First-principles data

According to PBEsol, MgHgZn2Te4 (I-4) has a calculated minimum direct band gap of 0.856 eV.